Computed values

[PBEsol ΔSCF on r²SCAN+rVV10 geometries] hydroxylated monoclinic HfO2(-111), with 2.3 terminal OH and 2.3 bridging OH per nm², Hf atom (bonded to 10 C and 2 Cl, and to O of the surface) of intact adsorbed HfCp2Cl2, coverage 0.76 per nm² (remark: not checked against measurements; less sure for a transition metal in a compound): core-level Hf 4f7/2 binding-energy shift (relative to Hf bonded to 2 Cl and 10 C in gaseous HfCp2Cl2) = -0.64 eV